Simulation summary

We ran hybrid DFT (HSE06) on silicon at an interstitial site in galena (PbS) [Fm-3m] (remark: a further charge may be stable; a lower state may be missing; this method missed its lab check) and found that its highest stable charge is 4 e and its lowest stable charge is 0.00 e.

We ran r2SCAN+rVV10 with HSE06 band edges on beryllium substituting for antimony in BiSbTe3 [P2/m] (an ordered alloy) (remark: this method missed its lab check) and found that its highest stable charge is 0.00 e and its lowest stable charge is -1 e.

We ran DD-RSH-CAM on aluminum substituting for lead in rock-salt PbSe [Fm-3m] (remark: this method missed its lab check) and found that its highest stable charge is 1 e and its lowest stable charge is 0.00 e.

We ran r2SCAN+rVV10 with HSE06 band edges on chlorine substituting for sulfur in stibnite Sb2S3 [Pnma] (on the 4c site with 3 Sb neighbours at a mean 2.75 Å) (remark: this method missed its lab check) and found that its highest stable charge is 1 e and its lowest stable charge is -1 e.

We ran DD-RSH-CAM on interstitial Pd in FeSi-type RuSi [P213] (remark: a lower state may be missing; a further charge may be stable; this method missed its lab check) and found that its highest stable charge is 0.00 e.

We ran DD-RSH-CAM on cerium substituting for hafnium in HfZrO4 [P-1] (an ordered alloy) (remark: a further charge may be stable; not checked against measurements) and found that its highest stable charge is 0.00 e and its lowest stable charge is -1 e.

When hydrogen substituting for arsenic in Al8SbAs7 [F-43m] (an ordered alloy, on the 24g site with 4 Al neighbours at a mean 2.47 Å) is calculated with r2SCAN with HSE06 band edges, the highest stable charge is 2 e.

When As_W in free-standing monolayer 2H-WSe2 is calculated with dielectric-dependent range-separated hybrid r2SCAN (remark: a charge is only barely stable), the highest stable charge is 1 e and the lowest stable charge is -2 e.

We ran r2SCAN with HSE06 band edges on Ti on Zn's site in Zn4SeS3 [P-43m] (an ordered alloy) (remark: a further charge may be stable; this method missed its lab check) and found that its highest stable charge is 2 e and its lowest stable charge is 0.00 e.

When rhodium substituting for germanium in Ge4Se3S [P-1] (an ordered alloy, on the 2i site with 1 S + 2 Se neighbours at a mean 2.53 Å) is calculated with hybrid DFT (HSE06), the highest stable charge is 1 e.